bare Co(0001), surface Co atom (bonded to 9 Co, and to Al of the adsorbate; 0.1 Å above the adsorbate-free surface's top heavy atom; one of 2 alike) beside intact adsorbed AlEt3, coverage 1.19 per nm²
functional: r²SCAN ΔSCF on r²SCAN+rVV10 geometries
remark: its lab check passed, but had no case like this; partly dissociated, with a bond stretched by over 18%; its calibration, in a metal, may not carry over; at best metastable, as a reacted form is lower; about the mean of a spin-split line
Co 2p3/2 core-level binding energy relative to E$_F$ (calibrated against one experimental peak): 778.34 eV